Computed values

copper silicide (Cu3Si) (Imm2) / r²SCAN / Cu 3d projected DOS at the Fermi level (states/eV per Cu atom) 0.083 / Si 3p projected DOS at the Fermi level (states/eV per Si atom) 0.28
yttrium cobalt germanide (YCoGe2) (Immm) / r²SCAN / Y 4d projected DOS at the Fermi level (states/eV per Y atom) 0.32 / Co 3d projected DOS at the Fermi level (states/eV per Co atom) 0.62 / Ge 4s projected DOS at the Fermi level (states/eV per Ge atom) 0.021 / Ge 4p projected DOS at the Fermi level (states/eV per Ge atom) 0.15
Pd-Cu-Ag compound Pd4CuAg4 (I4/mmm) / r²SCAN / Pd 4d projected DOS at the Fermi level (states/eV per Pd atom) 0.35 / Cu 3d projected DOS at the Fermi level (states/eV per Cu atom) 0.097 / Ag 4d projected DOS at the Fermi level (states/eV per Ag atom) 0.048
Ag-Au-Zn compound Ag3Au2Zn2 (Immm) / r²SCAN / Ag 4d projected DOS at the Fermi level (states/eV per Ag atom) 0.042 / Au 5d projected DOS at the Fermi level (states/eV per Au atom) 0.092 / Zn 3d projected DOS at the Fermi level (states/eV per Zn atom) 0.005
ZrPtCu (I4mm) / r²SCAN / Zr 4d projected DOS at the Fermi level (states/eV per Zr atom) 0.60 / Pt 5d projected DOS at the Fermi level (states/eV per Pt atom) 0.16 / Cu 3d projected DOS at the Fermi level (states/eV per Cu atom) 0.037
titanium selenide (TiSe5) (Cmcm) / r²SCAN+rVV10 / Ti 3d projected DOS at the Fermi level (states/eV per Ti atom) 0.017 / Se 4p projected DOS at the Fermi level (states/eV per Se atom) 0.005
La3IrSn3Ge2 (P-62m) / r²SCAN / La 5d projected DOS at the Fermi level (states/eV per La atom) 0.70 / La 4f projected DOS at the Fermi level (states/eV per La atom) 0.10 / Ir 5d projected DOS at the Fermi level (states/eV per Ir atom) 0.63 / Sn 5s projected DOS at the Fermi level (states/eV per Sn atom) 0.11 / Sn 5p projected DOS at the Fermi level (states/eV per Sn atom) 0.27 / Ge 4s projected DOS at the Fermi level (states/eV per Ge atom) 0.045
La-Fe-Ru compound LaFeRu (Imma) / r²SCAN / La 5d projected DOS at the Fermi level (states/eV per La atom) 0.45 / La 4f projected DOS at the Fermi level (states/eV per La atom) 0.057 / Fe 3d projected DOS at the Fermi level (states/eV per Fe atom) 0.50 / Ru 4d projected DOS at the Fermi level (states/eV per Ru atom) 0.62